{"formula": "V5Mo4", "sg": "I4/mmm", "case": "(110) surface, 19.3 Å film", "xc": "MACE-MPA-0 (machine-learned potential)", "surface energy σ [J m⁻²]": 2.79}
{"formula": "(100) TiPtAuCu surface", "sg": "I-4m2", "case": "7.8 Å thick layer", "xc": "r2SCAN+SOC", "remark": "doubtful: it includes the strain energy of another functional's geometry", "surface energy σ [J m⁻²]": 1.94}